| Crystal | Space group | System | Functional | Result | experiment |
|---|---|---|---|---|---|
| Ca2LaMg2Ge2O8(AsO4) | I41/acd | - | HSE | theoretical band gap 4.96 eV | - |
| Li2CeCl6 | P42/mnm | - | HSE | theoretical band gap 2.72 eV | - |
| SrHf$_{2}$N$_{3}$ | P$\bar{3}$m1 | - | r²SCAN | mean atomic volume 13.3 Å^3/atom | - |
| BaSrHfNbO$_{6}$ | F$\bar{4}$3m | neutral O-site vacancy | r²SCAN | net magnetic moment of the vacancy supercell relative to the pristine supercell 0.48 μ_B | - |
| ScNb$_{2}$Os$_{4}$Al | P4/mmm | (312)-oriented surface | r²SCAN | workfunction 3.91 eV | - |
| TiV$_{2}$MoO$_{10}$ | Pmn2$_{1}$ | - | r2SCAN+U | enthalpy of formation -2.40 eV atom⁻¹ | - |
| OsIr$_{3}$Pt$_{4}$Si$_{4}$ | P$\bar{4}$3m | (111)-oriented surface | RPBE | E$_{ads}$(C) from RPBE 1.94 eV | - |
| W$_{2}$SiO$_{6}$ | Pnma | - | r2SCAN+U | density 7.79 g/cm3; ΔE vs. competing phases 111 meV per atom | - |
| ScTi3Ni3Pt9 | C2/m | - | r²SCAN | density 15.25 g/cm3; ΔE vs. competing phases 38 meV per atom; E$_{coh}$ per atom 6.07 eV atom⁻¹; density of states at the Fermi energy 0.41 per eV per atom | - |
| PbGd$_{15}$O$_{24}$ | P1 | - | r²SCAN | theoretical band gap 1.47 eV | - |
| HfTi$_{2}$TaAu$_{2}$N$_{2}$ | P2$_{1}$/m | - | r²SCAN | B$_{0}$ 191 GPa | - |
| YAP (YAlO$_{3}$) | - | - | r²SCAN | density 5.35 g/cm3; ΔE vs. competing phases -2 meV per atom; E$_{coh}$ per atom 6.88 eV atom⁻¹ | density = 5.35 g/cm³ (perovskite, from unit-cell volume) |